{"compound": "ZnSr2AsN", "space_group": "P21/m, monoclinic", "method": "r2SCAN+rVV10", "maximum directional lattice thermal conductivity at room temperature from the Boltzmann transport equation with r2SCAN [W m-1 K-1]": 5.68}
{"compound": "HgCd4Te5", "space_group": "R3m", "method": "r2SCAN+rVV10", "maximum directional lattice thermal conductivity at room temperature from the Boltzmann transport equation with r2SCAN [W m-1 K-1]": 1.46}
{"compound": "wurtsalt ZrZnN2", "method": "r²SCAN", "maximum directional lattice thermal conductivity at room temperature from the Boltzmann transport equation with r2SCAN [W m-1 K-1]": 8.24, "relative increase in r²SCAN κ_lat at room temperature on removing phonon-isotope scattering [%]": 2.3}
{"compound": "HgMg3O4", "space_group": "Pmn21, orthorhombic", "method": "r²SCAN", "maximum directional lattice thermal conductivity at room temperature from the Boltzmann transport equation with r2SCAN [W m-1 K-1]": 13.10}
{"compound": "CaGa2Te4", "space_group": "Cccm", "method": "r²SCAN", "maximum directional lattice thermal conductivity at room temperature from the Boltzmann transport equation with r2SCAN [W m-1 K-1]": 1.88}
{"compound": "Cd2HgS3", "space_group": "Cmc21, orthorhombic", "system": "temperature: 300", "method": "r2SCAN+rVV10", "maximum directional lattice thermal conductivity at room temperature from the Boltzmann transport equation with r2SCAN [W m-1 K-1]": 1.44, "r2SCAN-BTE orientationally averaged lattice thermal conductivity at room temperature in the isotopically pure limit [W m-1 K-1]": 1.25, "fractional four-phonon contribution to the inverse lifetime of heat-carrying phonons at room temperature from Boltzmann transport theory at the r2SCAN level [%]": 32.0, "r2SCAN BTE mean free path Λ_50 at 50% thermal conductivity accumulation at room temperature [nm]": 9.9, "r2SCAN phonon thermal conductivity in the a direction at room temperature from Boltzmann transport theory [W m-1 K-1]": 1.14, "r2SCAN lattice thermal conductivity κ_L in the b direction at room temperature from the phonon Boltzmann equation [W m-1 K-1]": 1.15}
{"compound": "LaGeBO5", "space_group": "P31", "method": "r²SCAN", "maximum directional lattice thermal conductivity at room temperature from the Boltzmann transport equation with r2SCAN [W m-1 K-1]": 4.83}
{"compound": "BaTl2Te2", "space_group": "P-3m1, trigonal", "system": "temperature: 300", "method": "r2SCAN+rVV10", "maximum directional lattice thermal conductivity at room temperature from the Boltzmann transport equation with r2SCAN [W m-1 K-1]": 1.05, "r2SCAN-BTE orientationally averaged lattice thermal conductivity at room temperature in the isotopically pure limit [W m-1 K-1]": 0.92, "fractional four-phonon contribution to the inverse lifetime of heat-carrying phonons at room temperature from Boltzmann transport theory at the r2SCAN level [%]": 15.0, "r2SCAN BTE mean free path Λ_50 at 50% thermal conductivity accumulation at room temperature [nm]": 9.5, "r2SCAN phonon thermal conductivity in the a direction at room temperature from Boltzmann transport theory [W m-1 K-1]": 1.05, "r2SCAN lattice thermal conductivity κ_L in the b direction at room temperature from the phonon Boltzmann equation [W m-1 K-1]": 1.05}
{"compound": "Cd2Mg2TeSe3", "space_group": "C2, monoclinic", "method": "r2SCAN+rVV10", "maximum directional lattice thermal conductivity at room temperature from the Boltzmann transport equation with r2SCAN [W m-1 K-1]": 4.63}
{"compound": "Sc2CS", "space_group": "P63/mmc", "system": "temperature: 300", "method": "r²SCAN", "remark": "without scattering by electrons", "maximum directional lattice thermal conductivity at room temperature from the Boltzmann transport equation with r2SCAN [W m-1 K-1]": 17.35, "r2SCAN-BTE orientationally averaged lattice thermal conductivity at room temperature in the isotopically pure limit [W m-1 K-1]": 16.40, "r2SCAN phonon thermal conductivity in the a direction at room temperature from Boltzmann transport theory [W m-1 K-1]": 17.35, "r2SCAN lattice thermal conductivity κ_L in the b direction at room temperature from the phonon Boltzmann equation [W m-1 K-1]": 17.35, "κ_L along c at room temperature (r2SCAN-BTE) [W m-1 K-1]": 13.83}
{"compound": "AlGaCu2Se2S2", "space_group": "C2, monoclinic", "method": "r²SCAN", "maximum directional lattice thermal conductivity at room temperature from the Boltzmann transport equation with r2SCAN [W m-1 K-1]": 6.95}
{"compound": "calcium scandate", "space_group": "Pnma, orthorhombic", "method": "r²SCAN", "maximum directional lattice thermal conductivity at room temperature from the Boltzmann transport equation with r2SCAN [W m-1 K-1]": 11.43}
{"compound": "Zn2Si2SbAs3", "space_group": "C2, monoclinic", "method": "r²SCAN", "maximum directional lattice thermal conductivity at room temperature from the Boltzmann transport equation with r2SCAN [W m-1 K-1]": 17.41}
{"compound": "MgTi2O5", "space_group": "C2/c", "system": "temperature: 300", "method": "r²SCAN", "maximum directional lattice thermal conductivity at room temperature from the Boltzmann transport equation with r2SCAN [W m-1 K-1]": 7.96, "r2SCAN-BTE orientationally averaged lattice thermal conductivity at room temperature in the isotopically pure limit [W m-1 K-1]": 7.22, "fractional four-phonon contribution to the inverse lifetime of heat-carrying phonons at room temperature from Boltzmann transport theory at the r2SCAN level [%]": 6.0, "r2SCAN BTE mean free path Λ_50 at 50% thermal conductivity accumulation at room temperature [nm]": 30.0, "r2SCAN phonon thermal conductivity in the a direction at room temperature from Boltzmann transport theory [W m-1 K-1]": 6.84, "r2SCAN lattice thermal conductivity κ_L in the b direction at room temperature from the phonon Boltzmann equation [W m-1 K-1]": 6.80}
{"compound": "ZnK2Te2", "space_group": "Ibam, orthorhombic", "method": "r2SCAN+rVV10", "maximum directional lattice thermal conductivity at room temperature from the Boltzmann transport equation with r2SCAN [W m-1 K-1]": 1.63}
{"compound": "Mo2O3", "space_group": "P4/mbm", "system": "temperature: 300, grain: 20", "method": "r2SCAN+rVV10", "remark": "without scattering by electrons; metallic, and in good metals electrons carry most of the heat; the lattice part leaves out scattering by electrons, so may be too high", "maximum directional lattice thermal conductivity at room temperature from the Boltzmann transport equation with r2SCAN [W m-1 K-1]": 22.24, "r2SCAN-BTE orientationally averaged lattice thermal conductivity at room temperature in the isotopically pure limit [W m-1 K-1]": 14.63, "r2SCAN phonon thermal conductivity in the a direction at room temperature from Boltzmann transport theory [W m-1 K-1]": 10.10, "r2SCAN lattice thermal conductivity κ_L in the b direction at room temperature from the phonon Boltzmann equation [W m-1 K-1]": 10.10, "κ_L along c at room temperature (r2SCAN-BTE) [W m-1 K-1]": 22.24}
{"compound": "double perovskite HoSr2SbO6", "method": "r²SCAN", "maximum directional lattice thermal conductivity at room temperature from the Boltzmann transport equation with r2SCAN [W m-1 K-1]": 3.72}
{"compound": "CaLa2S4", "space_group": "I-42d", "method": "r2SCAN+rVV10", "maximum directional lattice thermal conductivity at room temperature from the Boltzmann transport equation with r2SCAN [W m-1 K-1]": 2.10}
{"compound": "CdCu2GeTe4", "space_group": "I-42m, tetragonal", "method": "r2SCAN+rVV10", "maximum directional lattice thermal conductivity at room temperature from the Boltzmann transport equation with r2SCAN [W m-1 K-1]": 5.54}
{"compound": "Li3Sb", "space_group": "P63/mmc", "method": "r2SCAN+rVV10", "maximum directional lattice thermal conductivity at room temperature from the Boltzmann transport equation with r2SCAN [W m-1 K-1]": 3.14}
{"compound": "K3OI", "space_group": "Pm-3m, cubic", "method": "r²SCAN", "maximum directional lattice thermal conductivity at room temperature from the Boltzmann transport equation with r2SCAN [W m-1 K-1]": 0.86}
{"compound": "GaZnAgS3", "space_group": "Cm, monoclinic", "method": "r²SCAN", "maximum directional lattice thermal conductivity at room temperature from the Boltzmann transport equation with r2SCAN [W m-1 K-1]": 3.70}
{"compound": "ZrCa4O6", "space_group": "R-3c, rhombohedral", "method": "r²SCAN", "maximum directional lattice thermal conductivity at room temperature from the Boltzmann transport equation with r2SCAN [W m-1 K-1]": 2.97}
{"compound": "TlDyTe2", "space_group": "R-3m", "method": "r²SCAN", "maximum directional lattice thermal conductivity at room temperature from the Boltzmann transport equation with r2SCAN [W m-1 K-1]": 1.05}
{"compound": "CdCu2SiS4", "space_group": "I-42m, tetragonal", "system": "temperature: 300", "method": "r2SCAN+rVV10", "maximum directional lattice thermal conductivity at room temperature from the Boltzmann transport equation with r2SCAN [W m-1 K-1]": 4.93, "r2SCAN-BTE orientationally averaged lattice thermal conductivity at room temperature in the isotopically pure limit [W m-1 K-1]": 4.61, "fractional four-phonon contribution to the inverse lifetime of heat-carrying phonons at room temperature from Boltzmann transport theory at the r2SCAN level [%]": 18.0, "r2SCAN BTE mean free path Λ_50 at 50% thermal conductivity accumulation at room temperature [nm]": 145.1, "r2SCAN phonon thermal conductivity in the a direction at room temperature from Boltzmann transport theory [W m-1 K-1]": 4.93, "r2SCAN lattice thermal conductivity κ_L in the b direction at room temperature from the phonon Boltzmann equation [W m-1 K-1]": 4.93}
{"compound": "Zn2CdMg2S5", "space_group": "I-4m2, tetragonal", "method": "r²SCAN", "maximum directional lattice thermal conductivity at room temperature from the Boltzmann transport equation with r2SCAN [W m-1 K-1]": 10.82}
{"compound": "barium zincate", "space_group": "P3121, trigonal", "method": "r²SCAN", "maximum directional lattice thermal conductivity at room temperature from the Boltzmann transport equation with r2SCAN [W m-1 K-1]": 3.17, "relative increase in r²SCAN κ_lat at room temperature on removing phonon-isotope scattering [%]": 0.4}
{"compound": "corundum-type Ta2Mg4O9", "method": "r²SCAN", "maximum directional lattice thermal conductivity at room temperature from the Boltzmann transport equation with r2SCAN [W m-1 K-1]": 8.49}
{"compound": "Pd3Nb2Se8", "space_group": "Pbam, orthorhombic", "method": "r2SCAN+rVV10", "maximum directional lattice thermal conductivity at room temperature from the Boltzmann transport equation with r2SCAN [W m-1 K-1]": 20.60}
{"compound": "AlNaTe2", "space_group": "I4/mcm, tetragonal", "method": "r2SCAN+rVV10", "maximum directional lattice thermal conductivity at room temperature from the Boltzmann transport equation with r2SCAN [W m-1 K-1]": 1.98}
{"compound": "TlAs3O8", "space_group": "P-3, trigonal", "method": "r²SCAN", "maximum directional lattice thermal conductivity at room temperature from the Boltzmann transport equation with r2SCAN [W m-1 K-1]": 1.57}
{"compound": "W2Ba3O9", "space_group": "R-3c, rhombohedral", "method": "r²SCAN", "maximum directional lattice thermal conductivity at room temperature from the Boltzmann transport equation with r2SCAN [W m-1 K-1]": 1.67}